Computed values

Formula, Case, Method, Remark, "Reaction energy of filling the O vacancy (negative if favourable) (from ½F2, charge 0 when empty and +1 when filled, Fermi level at the conduction band minimum) [eV]", "Reaction energy of filling the O vacancy (negative if favourable) (from ½F2, charge +2 when empty and +1 when filled, Fermi level at the conduction band minimum) [eV]"
F on O's site in amorphous InGaZnO4 of low density (5.53 g/cm³), "at an O site originally bonded to Ga at 1.81 Å, Zn at 1.92 Å, In at 2.13 Å", DD-PBE0, a learned potential made the glass; not checked against measurements; one site in one model, -3.42, -5.56